diamond cubic silicon, N_Si, q = -1, C3v | HSE06 at r2SCAN's lattice | average N–Si bond length (3 bonds of the defect N, 64-site supercell, single k-point) 1.831 angstrom